Crystal, Space group, Case, Theory, Result
CoAl2, P2/m, "(001) surface, 6.3 Å film", RPBE, work function 4.14 eV
CrSiTe3, -, 2D slab, SevenNet-l3i5 (machine-learned potential), energy of formation -0.21 eV per atom
Ni2GeSi, P2_1, "(1 0 0)-oriented surface, 4.5-Å-thick slab", DFT (LDA), surface energy 0.95 J/m²
C11b NbSi2, I4/mmm, "(0 0 1)-oriented surface, 8.2-Å-thick slab", DFT-PBEsol, density of states within about 0.2 eV of the Fermi level 0.372 states/eV per atom